TASK predicts that an O vacancy near the interface of SiO2 on strain-relaxed Si0.25Ge0.75(001) (interface 1, depth 4.0 Å into a-SiO2, 2 silicon neighbors) (remark: one site in one model; one charge is only metastable; the same calculation in HSE06 missed its lab check) has a (+1/0) charge transition level above the VBM of Si0.25Ge0.75 of -3.26 eV.